Computed values

β-gallium(III) oxide (#12), complex of the Ga vacancy and Si incorporated on the Ga sublattice, charge -1, spin 1/2, on the Ga site with 4 O at a mean 1.84 Å and the Ga site with 4 O at a mean 1.84 Å, about Cs symmetry, nucleus: O with 3 Ga at 2.01 to 2.07 Å, with the most spin | HSE06 (remark: this charge is never the stable one) | isotropic ¹⁷O HFCC: -51.0 MHz | ¹⁷O anisotropic hfi parameter (A∥ − a)/2: -128 MHz | ¹⁷O quadrupolar coupling constant C_Q: -14.0 MHz | η_EFG: 0.02 | integrated spin magnetization in the atom's Voronoi volume: 0.859 electrons | atomic s spin population ρ_s (PAW sphere): 0.013 electrons
corundum (aluminum oxide), Ge incorporated on the Al sublattice, charge 0, spin 1/2, about C3 symmetry, nucleus: O with 3 Al at 1.84 to 1.96 Å and 1 Ge at 1.97 Å, 1.97 Å from the atom with the most spin, mean of 3 alike | PBEsol on HSE06 geometries (remark: this charge is never the stable one) | isotropic ¹⁷O HFCC: -122 MHz | ¹⁷O anisotropic hfi parameter (A∥ − a)/2: -19.1 MHz | ¹⁷O quadrupolar coupling constant C_Q: 2.46 MHz | integrated spin magnetization in the atom's Voronoi volume: 0.120 electrons
monoclinic HfO2 (P21/c), Ti on Hf's site, charge +1, spin 1/2, about C1 symmetry, nucleus: O with 3 Hf at 2.03 to 2.15 Å, 2.73 Å from the atom with the most spin | DD-PBE0 on HSE06 geometries | isotropic ¹⁷O HFCC: -6.72 MHz | ¹⁷O anisotropic hfi parameter (A∥ − a)/2: -7.46 MHz | ¹⁷O quadrupolar coupling constant C_Q: 0.84 MHz | integrated spin magnetization in the atom's Voronoi volume: 0.042 electrons
alpha-quartz silicon dioxide (#154), vanadium incorporated on the Si sublattice, charge -1, spin 1, about C2 symmetry, nucleus: O with 2 Si at 1.60 to 1.63 Å, 4.1 Å from the atom with the most spin, mean of 2 alike | r2SCAN on HSE06 geometries (remark: in a test radical the isotropic part was over 25% off the all-electron value) | isotropic ¹⁷O HFCC: -0.74 MHz | ¹⁷O anisotropic hfi parameter (A∥ − a)/2: -0.19 MHz